First-principles data

At the PBEsol level, the band of the Si-H stretch of SiH bonded to four Si (one mode per cell) at the reacting site after the step Si2H6(g) → Si2H5* + H* (at an adatom and the nearest rest atom (bare Si and bare Si)) on clean Si(111)-2×2 with adatoms (lateral cell size 1.5 nm²) (remark: not checked against measurements; the product may have lower forms) shows an infrared intensity (per cell, field normal to the surface) of 38 km/mol.

At the PBEsol level, the band of the bend of OH bonded to Si (the highest in wavenumber of 4 such; one mode per cell) at the reacting site before the step O-H* + SiMe3(NMe2) → O-SiMe2(NMe2)* + CH4 on a-SiO2 with 4.1 surface OH sites per nm² (lateral cell size 1.5 nm²) (remark: not checked against measurements; one small patch, and a learned potential made the glass; rough, from few k-points) shows an infrared intensity (per cell, summed over both in-plane directions) of 200 km/mol.